Simulation summary

[DFT-PBEsol] Pd at the Σ19 (116)[1-10] symmetric tilt grain boundary in bcc Mo, 1 solute atom per 0.61 nm² (remark: the same calculation in r2SCAN missed its lab check): lowest segregation energy, referenced to a substitutional site in bulk Mo (negative values favour segregation) = -1.38 eV